Simulation summary

Sc3AlN4 (Cmmm, no. 65), +0.8% biaxial strain in the (001) plane; PBEsol; lattice constant a 6.224 Å; lattice constant b 8.874 Å; lattice constant c 3.088 Å; density 4.243 g/cm³; mean distance to the nearest neighbour 2.175 Å; shortest distance from Sc to its first shell of neighbours 2.192 Å
hexagonal tungsten mononitride (P-6m2, no. 187); PBE; lattice constant a 2.867 Å; lattice constant c 2.905 Å; density 15.89 g/cm³; mean distance to the nearest neighbour 2.202 Å; vs lab value: a = 2.893, c = 2.826 Å (hexagonal, WC type (Bh), possibly oxygen-containing), density 15940 kg/m³ (hexagonal)